Simulation summary

| crystal | space group | case | theory | remark | formation enthalpy [eV] |
|---|---|---|---|---|---|
| ordered PbSe₀.₇₅Te₀.₂₅ | I4/mmm | Pb_Se[0] center (site 2 of 2), 40-atom cell, from the pure elements | vdW-DF-cx | doubtful: it includes the strain energy of another functional's geometry | 2.72 |
| Y2RuNi3Ga4 | P-4m2 | neutral Ru-on-Y antisite, 30-atom cell, from the pure elements | DFT (r2SCAN) | - | 4.02 |
| Hf₆ZrCN₆ | R3m | V_N[0] center (site 6 of 6), 42-atom cell, from the pure elements | PET-OMAD-S (machine-learned potential) | - | 3.40 |
| ordered Hg₀.₅Zn₀.₅S₀.₅Se₀.₅ | Cm | V_Hg[0] center (site 2 of 3), 48-atom cell, from the pure elements | DFT (r2SCAN) | doubtful | 1.43 |